{"formula": "bare Pd(111) surface", "case": "surface Pd atom (bonded to 9 Pd, and to N and Si of the adsorbate; 0.1 Å above the adsorbate-free surface's top heavy atom) beside reacted SiH(NMe2)3 (split into C6H18N3Si (on Pd) and H (on Pd)), surface coverage 0.95 nm⁻²", "xc": "r2SCAN+rVV10", "remark": "other products may be lower", "length of the shortest palladium–palladium bond [Å]": 2.73, "longest Pd–Pd bond [Å]": 2.86, "Pd–N bond length to the adsorbate [Å]": 2.20, "Pd–Si bond length to the adsorbate [Å]": 2.61}